DFT results

[r²SCAN] Fe2CoAl (P4mm): log moment slope with log volume = 0.74, hydrostatic bulk modulus = 165 GPa
[r²SCAN] CaZrIr2 (P4/mmm): width of hyperbolic range = 0.00 eV, mean interband ε2 from 800 to 2500 nm = 39
[r2SCAN+rVV10] 1T-NbTe2: resistivity times mean free path along worst axis = 94.0 ×10⁻¹⁶ Ω m²
[r2SCAN+rVV10 shifted to the HSE06 gap] Fr2TaBr6 (Fm-3m): refractive index at long wavelengths = 2.07, electronic permittivity = 4.30, refractive index at 589 nm = 1.83, onset of direct absorption at 1 per μm = 1.40 eV, calculated onset above band gap = 0.11 eV, onset of direct absorption at 10 per μm = 1.41 eV
[r2SCAN+U+rVV10] CoSnF6·6H2O (P-1): other spins edge below the valence band top = 0.59 eV, other spins edge above the conduction band bottom = 0.02 eV
[r²SCAN] La6AuIn3 (Pnnm): states at the Fermi level per eV per atom of its element (La 5d) = 0.61, states at the Fermi level per eV per atom of its element (La 4f) = 0.10, states at the Fermi level per eV per atom of its element (Au 5d) = 0.038, states at the Fermi level per eV per atom of its element (In 5s) = 0.015, states at the Fermi level per eV per atom of its element (In 5p) = 0.50
[r²SCAN] Sr2Zn3Ga (Fmmm): calculated band gap = 0.00 eV
[r²SCAN] SrMgNiZn2 (Imm2): absorption of a small sphere in water (400 to 700 nm) = 22 μm²/μm³, absorption of a small sphere in water (700 to 1350 nm) = 4.3 μm²/μm³
[r²SCAN] SrScO(AsO4) (C2/c): mean electron effective mass = 0.53 m_e
[r2SCAN+rVV10] C13H9CuN3O3S2 (P-1): distance to the next valence band of its spin = 0.23 eV, distance to the valence top of the other spin = 0.04 eV
[r²SCAN] Pt5AuZn6 (Cmmm): colour CIELAB (L*) = 79, colour CIELAB (a*) = 1, colour CIELAB (b*) = 7, colour CIELAB (C*) = 7
[r²SCAN] ScCu6Ga4 (P-6m2): electrons per atom (filled shells, Sc 3d) = 1.9, band centre from the Fermi level (filled shells, Sc 3d) = -1.67 eV, electrons per atom (filled shells, Cu 3d) = 9.7, band centre from the Fermi level (filled shells, Cu 3d) = -3.51 eV, electrons per atom (filled shells, Ga 4s) = 1.3, band centre from the Fermi level (filled shells, Ga 4s) = -6.92 eV